First-principles data

Ge-doped InAlP2 (P-4m2, 6.25% of Al sites substituted, 6.8×10²⁰ cm⁻³), ordered-alloy model without spin-orbit coupling, periodic arrangement of neutral dopant atoms, undoped bulk r2SCAN cell dimensions; LAK on r2SCAN geometries (remark: not checked against measurements); calculated mean energy of the minority-spin Ge s level in the gap (above the valence band edge) 2.22 eV; calculated bottom of the minority-spin Ge s level in the gap (above the valence band edge) 2.08 eV; calculated top of the minority-spin Ge s level in the gap (above the valence band edge) 2.32 eV; filling of the minority-spin Ge s level in the gap 0.0 %; share on Ge of the minority-spin Ge s level in the gap 28 %